Al on Ga's site near the interface of pseudomorphic Al0.25Ga0.75N on GaN(0001), 3.6 Å into the GaN from interface 1, the Ga face, (0001), of GaN against Al0.25Ga0.75N, at a site bonded to 4 N, Fermi level at the VBM of GaN, against fcc Al and α-Ga; r2SCAN (remark: one site in one model; not checked against measurements); formation energy (charge 0) -1.92 eV
the aqueous cleavage of the B-O bond of [BF3-OSiH3]⁻ (a cluster model of borosilicate glass) by OH⁻, 3 further explicit waters, etchant at 1 mol/L, direct path with no adduct; LC-ωPBE-D3(BJ)/SMD//B3LYP-D4 (remark: this method missed its lab check; continuum solvation is poor at so high a charge); Gibbs energy barrier at 25 °C (largest rise from the reactants or any minimum reached first) 210.3 kJ/mol; log10 of the Eyring rate per bond in s⁻¹ (25 °C, 1 mol/L of etchant) -24.1
hexagonal TaN [P-62m], diffusion of interstitial germanium; r2SCAN; Bader charge of Ge (at the transition state) -0.07 e; magnetic moment of Ge (at the transition state) 0.02 μB; relaxation volume (at the transition state) 24.4 Å³; shortest Ge-N distance (at the transition state) 1.84 Å; shortest Ge-Ta distance (at the transition state) 2.31 Å
single Zn atom adsorbed at an A-type, square-microfaceted step of Au(111); transition-state theory on PBEsol with r2SCAN+rVV10's prefactor (remark: the same calculation in r2SCAN+rVV10 missed its lab check on barriers); rate per path of hopping on the terrace (25 °C) 1.9e+10 s⁻¹; rate per path of hopping on the terrace (100 °C) 4.7e+10 s⁻¹
wurtzite Al0.75Sc0.25N with Mg on 8.33% of the cation sites and Zr on 8.33% of the cation sites, stress-free, one quasi-random Al28Sc12Zr4Mg4N48 cell, lowest unconstrained path found for polarization reversal in 48 formula units; HSE06 on r2SCAN+rVV10 geometries; theoretical band gap (at the transition state) 2.6 eV
cubic Y2O3 [Ia-3], Ca on Y's site next to Si on Y's site, charge 0, on the Y site with 6 O at 2.25 to 2.33 Å, atom: Ca with 6 O at 2.26 to 2.78 Å, part of the defect; HSE06 ΔSCF on r2SCAN geometries (remark: such values missed their lab check, which had only other elements); core-level Ca 2p binding-energy shift (relative to Ca on Y's site at charge -1) 0.56 eV
ZrSiO4 [I41/amd], La on Zr's site next to interstitial H, charge +2, spin 1, about C1 symmetry, nucleus: O with 1 Si at 1.64 Å and 2 Zr at 2.15 to 2.79 Å, with the most spin; HSE06 (remark: the defect's images may have set the spin's place); isotropic ¹⁷O hyperfine coupling a -19.9 MHz; axial ¹⁷O hyperfine coupling b (A∥ = a + 2b) -51.5 MHz; quadrupole coupling eQVzz/h of ¹⁷O -11.5 MHz; field-gradient asymmetry η 0.68; net spin on the atom (in its Voronoi cell) 0.641 electrons; net s spin on the atom (in its PAW sphere) 0.010 electrons
Ge (Fd-3m) with O on 3.12% of the Ge sites (1.4×10²¹ cm⁻³), periodic array of neutral dopants, at the undoped r2SCAN lattice, site symmetry mm2, no spin-orbit coupling, conduction band edge taken at L; HSE06 on r2SCAN geometries (remark: not checked against measurements; the host is distorted throughout the cell; another form is close in energy, and other methods may prefer it; its carriers are neither clearly free nor bound); theoretical gap between the doped cell's filled and empty bands (at the sampled k-points) 0.132 eV
C3≡Si• dangling bond near the SiO2/4H-SiC polar-face interfaces, model 3, 0.6 Å into the 4H-SiC from interface 1, the Si face, (0001), of 4H-SiC against SiO2, total charge 0, reaction: Si• + HF → Si-F + H; r2SCAN (remark: one path at one site in one model; the released atom ends up bonded, not free; not checked against measurements); energy of the initial state relative to the neutral dangling bond alone and HF in the gas -0.27 eV; energy of the transition state relative to the neutral dangling bond alone and HF in the gas 0.77 eV; energy of the final state relative to the neutral dangling bond alone and HF in the gas -2.97 eV
ferroelectric o-phase (Pca21) Hf0.5Zr0.5O2 (001) layer between two grounded N-terminated TiN (111) contacts, 4 cation planes thick, ordered alloy, rock-salt TiN strained to fit the film, abrupt single-domain model, polarization counted from cubic fluorite, polarity named as it started, at the interface that the polarization points toward; r2SCAN+rVV10 (remark: not checked against measurements; the film didn't stay uniform, so its phase and any polarization are only the starting ones; an electrode reconstructed; the film reconstructed here); areal density of contacts from the film's O to the electrode's Ti 1.3 per nm²; shortest length of contacts from the film's O to the electrode's Ti 2.05 Å; mean length of contacts from the film's O to the electrode's Ti 2.05 Å; areal density of contacts from the film's Hf to the electrode's N 6.3 per nm²; shortest length of contacts from the film's Hf to the electrode's N 2.23 Å; mean length of contacts from the film's Hf to the electrode's N 2.52 Å
2H-MoTe2 [P63/mmc], Ag on Mo's site, with the pure elements as reservoirs; r2SCAN+rVV10 with HSE06 band edges (remark: not checked against measurements); formation energy with Fermi level in mid gap 3.73 eV; most stable charge with Fermi level in mid gap 0.00 e
As2Se3 with an amorphous structure, one He atom; transition-state theory on rev-vdW-DF2 on r2SCAN+rVV10 geometries (remark: not checked against measurements; a learned potential made the glass; uncertain by an order of magnitude or more; a real film may be far more permeable; in some cells a lower path may be missing, or the top is approximate, as no saddle converged); log10 of the permeability in mol/(m s Pa) (dilute gas, 25 °C, median over 5 cells) -21.7; log10 of the permeability in mol/(m s Pa) (dilute gas, 200 °C, median over 5 cells) -18.4; log10 of the permeability in mol/(m s Pa) (dilute gas, 400 °C, median over 5 cells) -16.8
single Si_N substitutional defect in the first atomic layer of TiN(100), Si relaxes off the site; BEEF-vdW on rescaled rev-vdW-DF2 geometries (remark: the same calculation in rev-vdW-DF2 missed its lab check on pure metals; reference state: run without spin, though it may be magnetic); segregation energy (from the like site 4.3 Å deep, negative if this site is favored) -3.99 eV
HCHO on C2H5-precovered Ru(0001) (5.9 C2H5/nm²), 1.02 nm² cell; optB88-vdW//rev-vdW-DF2 (remark: the same calculation in rev-vdW-DF2 missed its lab check on clean surfaces); adsorption energy (negative if bound) -0.85 eV; change in adsorption energy from the clean surface (positive if weaker) 0.51 eV
baddeleyite-type HfO2, tantalum-barium pair (Ta(Hf)–Ba(Hf)), net spin 0 μB at charge -1 and 1 μB at charge -2; r2SCAN; mass-weighted displacement ΔQ between the charge states (-1/-2) 2.26 amu^½ Å; largest displacement of an atom between the charge states (-1/-2) 0.23 Å
amorphous Si3N4 with 4.3 F and 4.3 NH per nm², etch step (*N)2SiF2 + Cl(g) → (*N)SiClF2 + *N• (Cl• breaking the Si-N back bond, from the Si side; once the site has reacted with 1 HF), at a site where one Si atom starts bonded to F at 1.58, F at 1.58, N at 1.73, N at 1.74 Å, 1.16 nm² cell; rev-vdW-DF2//r2SCAN+rVV10 (remark: not checked against measurements; its edge-sharing tetrahedra may be unusually reactive; one patch of a glass that a learned potential made; one site of one small amorphous model; the product is barely a minimum; the surface is metastable, as it has a lower form; without the halogen atom's spin-orbit coupling); reaction energy (from the separated reactants to the product) -0.10 eV
bare β-Ga2O3(010), ordered monolayer of the amine C8H19N (R-NH2 → RNH2*, R = octyl), 4.37 molecules per nm², 3 per cell; optB88-vdW on rev-vdW-DF2 geometries (remark: this kind of calculation missed its lab check; such changes were mostly too negative; includes a rearrangement of the surface); change in work function on coating (the step in the vacuum level, with no band bending) -2.54 eV
layer of atomic F on the Ru/Si-terminated CsCl-type RuSi(110) surface, 9.6 F atoms/nm²; BEEF-vdW on rescaled rev-vdW-DF2 geometries (remark: the same calculation in rev-vdW-DF2 missed its lab check on pure metals; metastable, as a structure with another adatom moved lies lower); mean adsorption energy per F atom (F taken from gaseous HF minus ½ H2, negative if exothermic) -0.62 eV
Ti [P63/mmc], open step along [1-100] on the (0001) surface, unreconstructed, one layer high; PBEsol (remark: not checked against measurements; fitted to a few narrow terraces); step-step repulsion coefficient A (in an energy per length of A/w² for terraces of width w) 333 meV Å
AlN, zirconium-oxygen pair (Zr(Al)–O(N)), charge -1, spin 1/2, about Cs symmetry, nucleus: N with 4 Al at 1.89 to 1.92 Å, 3.51 Å from the atom with the most spin, mean of 2 alike; HSE06; isotropic ¹⁴N hyperfine coupling a 8.88 MHz; axial ¹⁴N hyperfine coupling b (A∥ = a + 2b) 0.70 MHz; quadrupole coupling eQVzz/h of ¹⁴N 0.23 MHz; field-gradient asymmetry η 0.68; net spin on the atom (in its Voronoi cell) 0.026 electrons; net s spin on the atom (in its PAW sphere) 0.003 electrons
H2O adsorbed on Mo(321) precovered with 3.6 N(CH3)2 per nm², 1.11 nm² cell; rev-vdW-DF2; net Bader charge on the adsorbate -0.10 e; work function change on adsorption 0.02 eV; highest harmonic wavenumber of the adsorbate 3425 cm-1
SiC [P63mc], C on Si's site at the C core of the basal 30° Shockley partial, 4H polytype, Burgers vector 1/3⟨1-100⟩, line along ⟨11-20⟩, glide plane (0001), core structure: glide set, with its core atoms paired along the line, one defect per 12.3 Å of line; HSE06 on r2SCAN geometries (remark: not checked against measurements); most stable charge state (at the core, Fermi level at mid-gap) 0.00 e; most stable charge state (in the bulk, Fermi level at mid-gap) 0.00 e
the intermediate in the aqueous oxidation of the Si-H bond of Si(SiH3)(OH)2-H (a cluster model of silicon) by H2O2 with HCl, 3 further explicit waters, etchant at 1 mol/L, its parts already together, multistep oxidation; at this point: adduct; ωB97M-V/SMD//B3LYP-D4; Si-H Wiberg bond order (bond to the leaving group) 0.88; intrinsic atomic orbital charge on the central Si 1.18 e; intrinsic atomic orbital charge on the leaving H -0.18 e
perovskite (SrTiO3)_8 containing 4 Sr-site Ca and 4 Ti-site Zr, one quasi-random cell, stress-free, space group P1, pseudocubic axes a ≤ b ≤ c; LDA (remark: not checked against measurements; the perovskite cell's tilts and polarity may come from its cation order; omits the quantum motion that keeps real SrTiO3 non-polar; includes local shifts around the defects); mean polar displacement of Ti along a 0.010 Å; mean polar displacement of Ti along b 0.038 Å; mean polar displacement of Ti along c 0.031 Å